- Br5 Cs2 I1 Zr1 (I4mm, tetragonal): r2SCAN+rVV10 bulk modulus 15 GPa
- Ag5 Pd1 Zn6 (Immm, orthorhombic): DFT-r2SCAN field gradient Vzz (Pd) 0.74 ×10²¹ V/m², field gradient's asymmetry (Pd) 0.96, quadrupole coupling size (Pd) 11.8 MHz, highest NQR line (Pd) 3.15 MHz